BiAl₈As₇ [F4̄3m] was studied in HSE06 with spin-orbit coupling, where its HSE06 band gap reduction due to spin-orbit coupling equals 0.35 eV.